First-principles data

β-Si3N4, hafnium-carbon pair (HfSi–CSi), charge -3, spin 1/2, about C1 symmetry, nucleus: Si with 4 N at 1.69 to 1.75 Å, 4.06 Å from the atom with the most spin by r2SCAN on HSE06 geometries (remark: the isotropic part lacks core polarization) -> Fermi-contact hyperfine coupling a for silicon-29 -22.2 MHz, ²⁹Si anisotropic HFCC A_aniso (A∥ = A_iso + 2A_aniso) -1.36 MHz
4H-SiC, oxygen-magnesium pair (OC–MgSi), 4H polytype, charge +1, spin 1/2, on the hexagonal site of C and the quasi-cubic site of Si, about C1 symmetry, nucleus: Si with 4 C at 1.85 to 1.89 Å, 1.85 Å from the atom with the most spin, the lower in isotropic coupling's size of 2 such by hybrid DFT (HSE06) (remark: the isotropic part lacks core polarization) -> Fermi-contact hyperfine coupling a for silicon-29 28.8 MHz, ²⁹Si anisotropic HFCC A_aniso (A∥ = A_iso + 2A_aniso) 0.43 MHz
Si-I, copper-tin pair (Cu_i–Sn_Si), charge 0, spin 1/2, about C2v symmetry, nucleus: Si with 4 Si at 2.36 to 2.39 Å and 1 Cu at 2.44 Å, 2.44 Å from the atom with the most spin, mean of 2 alike by DD-PBE0 on HSE06 geometries (remark: probably depends on the cell's size; the isotropic part lacks core polarization) -> Fermi-contact hyperfine coupling a for silicon-29 -25.7 MHz, ²⁹Si anisotropic HFCC A_aniso (A∥ = A_iso + 2A_aniso) 0.26 MHz
zinc-blende SiGe in F-43m, P on Ge's site next to interstitial O, an ordered alloy, charge 0, spin 1/2, about Cs symmetry, nucleus: Si with 4 Ge at 2.40 to 2.41 Å, 5.94 Å from the atom with the most spin, mean of 2 alike by DD-PBE0 on HSE06 geometries (remark: this charge is never the stable one; probably depends on the cell's size; sensitive to the k-mesh; the isotropic part lacks core polarization) -> Fermi-contact hyperfine coupling a for silicon-29 -19.5 MHz, ²⁹Si anisotropic HFCC A_aniso (A∥ = A_iso + 2A_aniso) -0.85 MHz
alpha-quartz SiO2 in P3221, C on Si's site next to Hf on Si's site, charge +1, spin 1/2, about C1 symmetry, nucleus: Si with 4 O at 1.60 to 1.62 Å, 3.38 Å from the atom with the most spin by DD-PBE0 on HSE06 geometries (remark: the isotropic part lacks core polarization) -> Fermi-contact hyperfine coupling a for silicon-29 1.33 MHz, ²⁹Si anisotropic HFCC A_aniso (A∥ = A_iso + 2A_aniso) -0.49 MHz
hexagonal La2O3 in #164, silicon-nitrogen pair (SiLa–NO), charge -1, spin 1/2, on the O site with 4 La at a mean 2.39 Å, about C1 symmetry, nucleus: Si with 3 O at 1.67 to 1.71 Å, 1 N at 1.70 Å and 1 La at 3.16 Å, part of the defect, 3.92 Å from the atom with the most spin by DD-PBE0 on HSE06 geometries (remark: this charge is never the stable one; the cell is far too small for this state; the isotropic part lacks core polarization) -> Fermi-contact hyperfine coupling a for silicon-29 -15.3 MHz, ²⁹Si anisotropic HFCC A_aniso (A∥ = A_iso + 2A_aniso) -0.42 MHz
sinoite (Si2N2O), carbon-carbon pair (CN–CN), charge -1, spin 1/2, about C1 symmetry, nucleus: Si with 1 O at 1.63 Å, 2 N at 1.73 to 1.74 Å and 1 C at 1.78 Å, 1.78 Å from the atom with the most spin by hybrid DFT (HSE06) (remark: the isotropic part lacks core polarization) -> Fermi-contact hyperfine coupling a for silicon-29 30.2 MHz, ²⁹Si anisotropic HFCC A_aniso (A∥ = A_iso + 2A_aniso) -1.51 MHz
zircon (ZrSiO4), silicon–oxygen divacancy (VSi–VO), charge -1, spin 1/2, about C1 symmetry, nucleus: Si with 4 O at 1.62 to 1.63 Å, 5.49 Å from the atom with the most spin by r2SCAN on HSE06 geometries (remark: this charge is never the stable one; the isotropic part lacks core polarization) -> Fermi-contact hyperfine coupling a for silicon-29 -0.76 MHz, ²⁹Si anisotropic HFCC A_aniso (A∥ = A_iso + 2A_aniso) -0.20 MHz
HfSiO4 in I41/amd, Sn on Hf's site, charge -1, spin 1/2, about D2d symmetry, nucleus: Si with 4 O at 1.61 to 1.63 Å, 3.02 Å from the atom with the most spin, mean of 2 alike by DD-PBE0 on HSE06 geometries (remark: this charge is never the stable one; the isotropic part lacks core polarization) -> Fermi-contact hyperfine coupling a for silicon-29 3.00 MHz, ²⁹Si anisotropic HFCC A_aniso (A∥ = A_iso + 2A_aniso) -0.77 MHz
wurtzite GaN in P63mc, Fe on Ga's site next to Si on Ga's site, charge +1, spin 5/2, about C1 symmetry, nucleus: Si with 4 N at 1.77 to 1.79 Å, part of the defect, 3.18 Å from the atom with the most spin by PBEsol on HSE06 geometries (remark: the isotropic part lacks core polarization) -> Fermi-contact hyperfine coupling a for silicon-29 -2.91 MHz, ²⁹Si anisotropic HFCC A_aniso (A∥ = A_iso + 2A_aniso) -0.46 MHz
ZB GaAs, silicon-oxygen pair (SiGa–OAs), charge -1, spin 1/2, about Cs symmetry, nucleus: Si with 1 O at 1.60 Å and 3 As at 2.37 to 2.50 Å, part of the defect, 3.8 Å from the atom with the most spin by PBEsol on HSE06 geometries (remark: this charge is never the stable one; not a gapped ground state in this method; rough, as it's sensitive to the k-mesh; the isotropic part lacks core polarization) -> Fermi-contact hyperfine coupling a for silicon-29 -3.60 MHz, ²⁹Si anisotropic HFCC A_aniso (A∥ = A_iso + 2A_aniso) 0.14 MHz